DFT results

compound & symmetry & method & average volume of bismuth atoms by Bader partitioning [Å3] & average volume of scandium atoms by Bader partitioning [Å3] & average volume of oxygen atoms by Bader partitioning [Å3] \\
\hline
BiScO$_{3}$ & Pcca & r²SCAN & 20.2 & 9.5 & 15.3 \\